First-principles data

When hexagonal Zr2GeN in P63/mmc is calculated with SevenNet-l3i5 (machine-learned potential), the c44 is 77.38 GPa, the Poisson's ratio (Hill) is 0.342, the longitudinal wave velocity of the polycrystalline aggregate is 6.173 km s⁻¹, the vt (polycrystal) is 3.022 km s⁻¹ and the Debye temperature from elastic wave velocities is 401.8 K.